## InSb2Se3 (P-3m1), neutral Sb interstitial, 48-atom cell, from the pure elements
HSE06+D3(BJ) results
remark: doubtful: it includes the strain energy of another functional's geometry
formation energy: 2.32 eV

## (010)-oriented monoclinic Ag₂In₅Sn surface (Cm), 6.4 Å film
r2SCAN results
remark: doubtful
work function: 4.17 eV

## corundum-type V2O3 (R-3c), (11-20) surface, 9.5 Å film
r²SCAN+D3(BJ) results
work function: 4.08 eV
lab value: V2O3 (R-3c): work function 4.9 eV (average for clean surface)

## rhombohedral TiRuO₃ (R3̄), neutral Ti_Ru, 40-atom cell, from the pure elements
r²SCAN+D3(BJ) results
formation energy: -5.47 eV